First-principles data

r²SCAN predicts that AuHf(110) surface (P4/nmm, No. 129) has a WF of 4.46 eV.
r²SCAN gives Pb3Mg6K2 (P-62m, No. 189) a magnetic moment of 0.00 Bohr magnetons per atom.
the Boltzmann equation for a metal (on r²SCAN's electron-phonon coupling, with PBEsol's spin-orbit correction) gives AlHf3O (Cmcm, No. 63) a conduction-electron mean free path at room temperature calculated with r2SCAN plus any correction for spin-orbit interaction of 4.2 nm, a phonon-limited electrical resistivity at room temperature (r2SCAN, including any spin-orbit correction) of 45.59 μΩ·cm, a r2SCAN resistivity of a square wire of width 8 nm at room temperature, including any spin-orbit correction of 32.2 μΩ·cm, a Drude transport lifetime τtr at room temperature of 8.6 fs, a r2SCAN electrical resistivity anisotropy ratio (max/min, including any SOC correction) of 5.08 and a phonon-limited resistivity at room temperature along the most conductive direction (r2SCAN, with any spin-orbit correction) of 24.85 μΩ·cm.
anisotropic Eliashberg theory in r²SCAN gives Ti5O (C2/c, No. 15) a r2SCAN superconducting critical temperature from the anisotropic Eliashberg equations of 1.2 K.
r²SCAN predicts that La4N3F (Cmmm, No. 65) has a compression modulus of 117 GPa.
r²SCAN predicts that Al4GdCa (F-43m, No. 216) has a maximum magnetic moment on an individual atom of 7.35 Bohr magnetons, a μ_0M_s of 0.00 T, an abs(P(EF)) of 0.00 % and an energy by which FM order is favored over the best competing order of -19 meV per magnetic atom.
r²SCAN+rVV10 predicts that Ga3Zr2(011) surface (Fdd2, No. 43) has a surface energy of 2.07 J/m^2.
r²SCAN+rVV10 gives NdAgCs2Br6 (Fm-3m, No. 225) a V/N of 36.4 Å³ per atom.
r²SCAN+rVV10 gives the (021) surface of BiTeBr (Pmmn) a surface energy of 0.03 J/m^2.
HSE predicts that UMgPb2O6 (P2_1/c, No. 14) has a calculated bandgap of 2.77 eV.
r²SCAN predicts that ordered Hf0.25Zr0.75N (R-3m, No. 166) has a logarithmic average phonon frequency ω_log in r2SCAN of 27.8 meV, a defect-free London length λL with the r2SCAN functional of 33 nm, an intrinsic coherence length ξ0 from r²SCAN of 55 nm, a relative spread of the superconducting gap Δk across the Fermi surface in r2SCAN of 45 % and a λ⟨ω²⟩ (r2SCAN) of 1183 meV².
r²SCAN predicts that RhGa2 (Fm-3m) has a ΔEf of -0.48 eV atom⁻¹.